Computed values

We ran RPBE-D3//r²SCAN+rVV10 on dicobalt hexacarbonyl tert-butylacetylene adsorbed on fluorinated α-Al2O3(0001), with 15.3 bridging F per nm² (0.73 intact molecules per nm²) (remark: not checked against measurements) and found that its E_ad (negative values indicate attraction to the surface) is -0.71 eV.
When ZnEt2 adsorbed on θ-TaN(0001), with a full layer of NH in the places of the next N (1.12 intact molecules per nm²) is calculated with r²SCAN+rVV10 (remark: not checked against measurements; an idealized termination), the E_ad (negative values indicate attraction to the surface) is -0.63 eV.
When C2H4 adsorbed on fluorinated monoclinic HfO2(-111), with 18.3 F per nm² (coverage 0.76 per nm², intact) is calculated with RPBE-D3//r²SCAN+rVV10 (remark: not checked against measurements; the surface is metastable, as it has a lower form), the E_ad (negative values indicate attraction to the surface) is -0.29 eV.
We ran RPBE-D3//r²SCAN+rVV10 on BuOH adsorbed on hydroxylated monoclinic ZrO2(-111), with 4.5 bridging OH per nm² (coverage 0.75 per nm², intact) (remark: not checked against measurements; a bond of the surface opens) and found that its E_ad (negative values indicate attraction to the surface) is -1.28 eV.
We ran r²SCAN+rVV10 on NH3 on the (0001) face of α-quartz SiO2 with 9.7 F per nm² (0.70 intact molecules per nm²) (remark: not checked against measurements) and found that its E_ad (negative values indicate attraction to the surface) is -0.67 eV.
We ran rev-vdW-DF2 on RuCp2 adsorbed on bare NiAl(110) (coverage 1.08 per nm², intact) (remark: the same calculation in r2SCAN+rVV10 missed its lab check) and found that its E_ad (negative values indicate attraction to the surface) is -0.56 eV.
When tricarbonyl(1,3-cyclohexadiene)ruthenium adsorbed on TiN(111), with a full layer of NH in the places of the next N (coverage 1.08 per nm², intact) is calculated with r²SCAN+rVV10 (remark: not checked against measurements; an idealized termination), the E_ad (negative values indicate attraction to the surface) is -0.67 eV.
When GaCl3 adsorbed on bare Ir(111) (coverage 0.98 per nm², intact) is calculated with rev-vdW-DF2 (remark: the same calculation in r2SCAN+rVV10 missed its lab check; counts from the monomer, though the vapour can be largely dimers; at best metastable, as a reacted form is lower in r2SCAN+rVV10), the E_ad (negative values indicate attraction to the surface) is -2.20 eV.
When SiClF3 on tetragonal WSi2(112) with Si termination is calculated with optB88-vdW//rev-vdW-DF2 (remark: the same calculation in rev-vdW-DF2 missed its lab check), the adsorption energy, with more negative values meaning stronger binding is -0.36 eV and the formation energy relative to HF(g), SiH4(g), HCl(g) and H2(g) is -5.18 eV.
We ran RPBE//rev-vdW-DF2 on adsorbed CH3NH2 on Ru(10-15) (remark: the same calculation in rev-vdW-DF2 missed its lab check) and found that its adsorption energy, with more negative values meaning stronger binding is -0.87 eV and its formation energy (gas-phase references: CH4, NH3, H2) is 0.29 eV.
We ran optB88-vdW//rev-vdW-DF2 on CH3CHCH2 adsorbed on the (111) facet of CoSi2 with Si as the terminating layer (remark: the same calculation in rev-vdW-DF2 missed its lab check) and found that its adsorption energy, with more negative values meaning stronger binding is -0.53 eV and its E_f (vs. CH4(g), H2(g)) is 2.27 eV.
We ran ωB97M-V//r²SCAN+rVV10 on EtNH2 adsorbed on hydroxylated anatase TiO2(001), with 4.7 terminal OH per nm² (0.78 intact molecules per nm²) (remark: not checked against measurements; the real surface's reconstruction is left out; at best metastable, as a reacted form is lower in r2SCAN+rVV10) and found that its E_ad (negative values indicate attraction to the surface) is -1.13 eV.
When adsorbed SiH(CH3)3 on Co(0001) is calculated with r²SCAN+rVV10//rev-vdW-DF2 (remark: the same calculation in rev-vdW-DF2 missed its lab check; some starts fell apart, so it may be short-lived), the adsorption energy, with more negative values meaning stronger binding is -0.45 eV and the formation energy (gas-phase references: CH4, SiH4, H2) is 0.28 eV.
We ran RPA@PBEsol//r²SCAN+rVV10 on MeOH adsorbed on Si(100)-(2×1), with one OH and one H on each dimer, and every OH on the same side of the row (0.85 intact molecules per nm²) (remark: not checked against measurements) and found that its E_ad (negative values indicate attraction to the surface) is -0.61 eV.
When H2 adsorbed on the Al/Rh-terminated RhAl(110) surface is calculated with RPBE//rev-vdW-DF2 (remark: the same calculation in rev-vdW-DF2 missed its lab check), the adsorption energy, with more negative values meaning stronger binding is -0.30 eV.
We ran optB88-vdW//rev-vdW-DF2 on MoO2 adsorbed on Si-terminated tetragonal MoSi2(112) precovered with 12.1 O per nm² (1.24 nm² cell) (remark: the same calculation in rev-vdW-DF2 missed its lab check on clean surfaces; the surface itself rearranges; the layer rearranges into a higher form than its reference, and a lower one may exist; the layer has a lower arrangement that the search missed; may include a further rebuilding of the surface) and found that its adsorption energy, with more negative values meaning stronger binding is -4.32 eV and its ΔE_ads relative to the clean surface (positive = weaker adsorption) is 1.66 eV.
We ran optB88-vdW//rev-vdW-DF2 on H2O adsorbed on the (110) face of molybdenum already covered with 2.3 cyclopentadienyl ligands per square nanometer (supercell area of 1.75 nm²) (remark: the same calculation in rev-vdW-DF2 missed its lab check on clean surfaces) and found that its adsorption energy, with more negative values meaning stronger binding is -0.62 eV.
When CH3F adsorbed on the (10-12) facet of NbSi2 with Si as the terminating layer is calculated with rev-vdW-DF2 (remark: this method missed its lab check), the adsorption energy, with more negative values meaning stronger binding is -0.22 eV and the formation energy (gas-phase references: CH4, HF, H2) is 0.89 eV.
When adsorbed H2O2 on Rh(111) is calculated with rev-vdW-DF2 (remark: this method missed its lab check; some starts fell apart, so it may be short-lived), the adsorption energy, with more negative values meaning stronger binding is -0.63 eV and the E_f (vs. H2O(g), H2(g)) is 2.81 eV.
When HF on non-crystalline Si3N4 with surface densities of 4.3 NH2 and 4.3 NH per nm² (0.86 intact molecules per nm²) is calculated with RPA@PBEsol//r²SCAN+rVV10 (remark: not checked against measurements; one small patch, and a learned potential made the glass; the surface is metastable, as it has a lower form), the E_ad (negative values indicate attraction to the surface) is -0.78 eV.
When SiF2I2 on Si-terminated C54-TiSi2(111) is calculated with r²SCAN+rVV10//rev-vdW-DF2 (remark: the same calculation in rev-vdW-DF2 missed its lab check), the adsorption energy, with more negative values meaning stronger binding is -0.48 eV and the formation energy relative to HF(g), SiH4(g), HI(g) and H2(g) is -4.47 eV.
We ran RPBE-D3//r²SCAN+rVV10 on MoF6(ads) on freestanding ML-WSe2 (0.66 intact molecules per nm²) (remark: not checked against measurements; the gap nearly closes, so it's sensitive to the cell and method) and found that its E_ad (negative values indicate attraction to the surface) is -0.51 eV.
When adsorbed WOI on W(110) is calculated with r²SCAN+rVV10//rev-vdW-DF2 (remark: the same calculation in rev-vdW-DF2 missed its lab check), the adsorption energy, with more negative values meaning stronger binding is -7.05 eV and the formation energy (reference phases: W(s), HI(g), H2O(g), H2(g)) is -2.99 eV.
When SiH2F2 adsorbed on Si-terminated PtSi(011) (axes b < a < c) is calculated with RPBE//rev-vdW-DF2 (remark: the same calculation in rev-vdW-DF2 missed its lab check), the adsorption energy, with more negative values meaning stronger binding is 0.12 eV and the formation energy (gas-phase references: HF, SiH4, H2) is -2.10 eV.
When adsorbed CH4 on 4H-SiC(0001):OH with every surface Si site bearing one OH (1.02 intact molecules per nm²) is calculated with r²SCAN+rVV10 (remark: not checked against measurements; an idealized termination), the E_ad (negative values indicate attraction to the surface) is -0.13 eV.
We ran rev-vdW-DF2//r²SCAN+rVV10 on GeH4 on defective single-layer MoS2 (unsupported), with 1 in 16 S sites of the top S layer vacant (0.72 intact molecules per nm²) (remark: not checked against measurements) and found that its E_ad (negative values indicate attraction to the surface) is -0.22 eV.
When BCl3 on Si0.5Ge0.5(100) whose Si–Ge dimers carry OH on Si and H on Ge, alternating sides along the row (0.82 intact molecules per nm²) is calculated with r²SCAN+rVV10 (remark: not checked against measurements; one random arrangement of the alloy), the E_ad (negative values indicate attraction to the surface) is -0.89 eV.
We ran rev-vdW-DF2//r²SCAN+rVV10 on AlMe3 adsorbed on Ge(100)-(2×1), with one SH and one H on each dimer, and every SH on the same side of the row (coverage 0.78 per nm², intact) (remark: not checked against measurements; counts from the monomer, though the vapour can be largely dimers; at best metastable, as a reacted form is lower in r2SCAN+rVV10) and found that its E_ad (negative values indicate attraction to the surface) is -0.69 eV.
When H2S/Cl-covered GaN(0001), 3 Cl per 4 top Ga (0.95 intact molecules per nm²) is calculated with ωB97M-V//r²SCAN+rVV10 (remark: not checked against measurements; the slab has an unscreened polarization field; a bond of the surface opens), the E_ad (negative values indicate attraction to the surface) is -0.41 eV.
When TaCl5 adsorbed on Si-terminated TaSi2(10-12) is calculated with optB88-vdW//rev-vdW-DF2 (remark: the same calculation in rev-vdW-DF2 missed its lab check), the adsorption energy, with more negative values meaning stronger binding is -1.66 eV and the formation energy E_f with respect to solid tantalum and gaseous HCl and H2 is -5.97 eV.
When Sn(NMe2)4 adsorbed on bare InP(110) (0.68 intact molecules per nm²) is calculated with HSE06-D3//r²SCAN+rVV10 (remark: the same calculation in r2SCAN+rVV10 missed its lab check; partly dissociated, with a bond stretched by over 18%; at best metastable, as a reacted form is lower in r2SCAN+rVV10), the E_ad (negative values indicate attraction to the surface) is -2.40 eV.
When atomic F adsorbed on GaAs(100)-(2×2), ending in As dimers with one H each (0.78 adsorbates per nm²) is calculated with HSE06-D3//r²SCAN+rVV10 (remark: not checked against measurements; the program warned about an electronic state; a self-trapped state could be lower; the gap nearly closes, so it's sensitive to the cell and method), the E_ad (negative values indicate attraction to the surface) is -2.66 eV and the adsorption energy relative to ½ F2 is -1.89 eV.